First-principles data

* intermetallic HfCoGa<sub>5</sub> [P4/mmm, tetragonal], (113) surface, ISPIN = 1: r²SCAN surface energy σ 1.16 J/m2
* Zn<sub>4</sub>Si<sub>2</sub>O<sub>7</sub>(OH)<sub>2</sub>·H<sub>2</sub>O [Imm2, orthorhombic], (100) surface: r²SCAN surface energy σ 0.74 J/m2
* NaCa3MgFeSi4O14 [P1], (101) surface: r2SCAN+U surface energy σ 1.01 J/m2
* hafnium tantalum carbide HfTa<sub>3</sub>C<sub>2</sub> [P-3m1, trigonal], (10-12) surface: r²SCAN surface energy σ 2.28 J/m2
* hafnium zinc carbide Hf<sub>2</sub>ZnC [P6<sub>3</sub>/mmc, hexagonal], (20-21) surface: r²SCAN surface energy σ 1.83 J/m2
* hafnium indium carbide HfIn<sub>4</sub>C<sub>4</sub> [P-3m1, trigonal], (0001) surface: GGA-PBEsol surface energy σ 0.37 J/m2
* MAX-phase Sc<sub>2</sub>GaC, (0001) surface: r²SCAN surface energy σ 1.35 J/m2
* ordered In<sub>0.5</sub>Ga<sub>0.5</sub>Bi [I-42d, tetragonal], (100) surface: r2SCAN+rVV10 surface energy σ 0.55 J/m2
* tantalum sulfide Ta<sub>3</sub>S<sub>4</sub> [P6<sub>3</sub>/m, hexagonal], (12-30) surface: r2SCAN+rVV10 surface energy σ 1.16 J/m2
* beta-Cu<sub>2</sub>V<sub>2</sub>O<sub>7</sub>, (11-1) surface: r²SCAN surface energy σ 0.58 J/m2
* barium magnesium fluoride Ba<sub>2</sub>Mg<sub>3</sub>F<sub>10</sub> [C2/m, monoclinic], (100) surface: r²SCAN surface energy σ 0.67 J/m2
* calcium cadmium tin arsenide CaCdSn<sub>2</sub>As<sub>4</sub> [I-4, tetragonal], (101) surface: r2SCAN+rVV10 surface energy σ 0.65 J/m2